Calculated properties

RuF* on Al/Ru-terminated RuAl(110) was studied in rev-vdW-DF2, where its sum of net atomic Bader charges over the adsorbate equals -0.79 e, its change in work function due to adsorption of one adsorbate per 1.01 nm² equals 0.70 eV and its highest harmonic wavenumber of the adsorbate equals 603 cm⁻¹.

Within rev-vdW-DF2, CH3C(CH2)CH3 adsorbed on Si-terminated Mo3Si(110) precovered with 14.8 N per nm² (1.35 nm² cell) (remark: the surface itself rearranges; the layer rearranges into a lower form than its reference; the layer has a lower arrangement that the search missed; may include a further rebuilding of the surface) is found to have a sum of net atomic Bader charges over the adsorbate of 0.07 e, a work function shift upon adsorption of -0.78 eV and a highest harmonic wavenumber of the adsorbate of 3092 cm⁻¹.

Within rev-vdW-DF2, SiH3Cl adsorbed on Si-terminated TaSi2(10-12) precovered with 7.9 CH3 per nm² (1.53 nm² cell) (remark: the surface itself rearranges; an adsorbed state may be short-lived; it may split as it lands; the layer has a lower arrangement that the search missed) is found to have a sum of net atomic Bader charges over the adsorbate of -0.69 e, a work function shift upon adsorption of 0.23 eV and a highest harmonic wavenumber of the adsorbate of 2234 cm⁻¹.

CH₂C(C)CH₂ adsorbate on NiAl(100), Al-terminated was studied in rev-vdW-DF2, where its sum of net atomic Bader charges over the adsorbate equals -2.64 e, its change in work function due to adsorption of one adsorbate per 1.0 nm² equals 0.00 eV and its highest harmonic wavenumber of the adsorbate equals 3058 cm⁻¹.

CH₂CH₂I on F-precovered Ru(0001) (11.8 F/nm²) (1.02 nm² cell) was studied in rev-vdW-DF2, where its sum of net atomic Bader charges over the adsorbate equals 0.42 e, its work function shift upon adsorption equals -1.19 eV and its highest harmonic wavenumber of the adsorbate equals 3091 cm⁻¹.

NH₂ adsorbed on a hydroxylated MgO(111) surface with a bridging OH density of 13.1 nm⁻² (coverage 1.09 per nm², intact) was studied in r2SCAN+rVV10, where its adsorbate charge state from Bader charge analysis (net charge, electron gain negative) equals -0.03 e, its vacuum level shift ΔE_vac due to adsorption equals 0.43 eV and its unsigned net spin moment of the adsorbate by Hirshfeld population analysis equals 0.96 μ_B.

Within rev-vdW-DF2, cyclo[C(CH3)(NCH3)N(CH3)Si] adsorbed on Ni(111) (remark: a bond is so stretched that an adsorbate may be little more than its pieces; some starts fell apart, so it may be short-lived) is found to have a sum of net atomic Bader charges over the adsorbate of 0.12 e, a change in work function due to adsorption of one adsorbate per 0.85 nm² of -1.38 eV and a highest harmonic wavenumber of the adsorbate of 3003 cm⁻¹.

Within rev-vdW-DF2, Ir(CH3NC(CH3)NCH2)(CO)2 adsorbed on Ir(111) precovered with 6.2 CN per nm² (1.61 nm² cell) (remark: the layer rearranges into a higher form than its reference, and a lower one may exist; the search may have missed a lower arrangement of the layer) is found to have a sum of net atomic Bader charges over the adsorbate of 0.61 e, a work function shift upon adsorption of -0.48 eV and a highest harmonic wavenumber of the adsorbate of 3070 cm⁻¹.

Mo(CO)6 adsorbed on fluorinated rutile SnO2(110), with 4.7 terminal F and 4.7 bridging F per nm² (coverage 0.78 per nm², intact) was studied in r2SCAN+rVV10 (remark: the gap nearly closes, so it's sensitive to the cell and method), where its adsorbate charge state from Bader charge analysis (net charge, electron gain negative) equals 0.31 e, its vacuum level shift ΔE_vac due to adsorption equals -1.43 eV and its unsigned net spin moment of the adsorbate by Hirshfeld population analysis equals 0.32 μ_B.

Within rev-vdW-DF2, CHN(CH)CHCHN* on Co/Si-terminated CoSi₂(110) is found to have a sum of net atomic Bader charges over the adsorbate of -2.87 e, a change in work function due to adsorption of one adsorbate per 1.21 nm² of -0.67 eV and a highest harmonic wavenumber of the adsorbate of 3087 cm⁻¹.

Within rev-vdW-DF2, Ti(CH3CH(CH3)O)4 adsorbed on Si-terminated C54-TiSi2(111) precovered with 7.7 CH3 per nm² (1.82 nm² cell) (remark: the surface itself rearranges; an adsorbed state may be short-lived) is found to have a sum of net atomic Bader charges over the adsorbate of -0.02 e, a work function shift upon adsorption of -0.48 eV and a highest harmonic wavenumber of the adsorbate of 3025 cm⁻¹.

CH₃CH₂OH on I-precovered Mo(110) (5.3 I/nm²) (1.12 nm² cell) was studied in rev-vdW-DF2 (remark: the layer rearranges into a higher form than its reference, and a lower one may exist), where its sum of net atomic Bader charges over the adsorbate equals -0.02 e, its work function shift upon adsorption equals -0.45 eV and its highest harmonic wavenumber of the adsorbate equals 3467 cm⁻¹.